Computed values

According to r2SCAN, Li2CrOF5 (Cm) has a mean first-shell distance at the Cr site of 1.537 Å.